Simulation summary

Formula  Symmetry  Case  Theory  Result
beta-cristobalite SiO2  I-42d  +2% biaxial strain in the (001) plane  non-SCC DFTB (tight binding)  strain energy E_s 1.399 meV per atom; mean in-plane normal stress in the tension-positive convention 0.799 GPa
C1 Mo1 W1  No. 156  -  r2SCAN  average DOS within approximately ±0.2 eV of the Fermi level 0.466 states/eV per atom; average band velocity magnitude at E_F 6.581 10⁵ m/s; G_Hill 161.2 GPa; aggregate Young's modulus Y (VRH) 412.0 GPa; stiffness matrix element C11 523.1 GPa; stiffness matrix element C12 148.7 GPa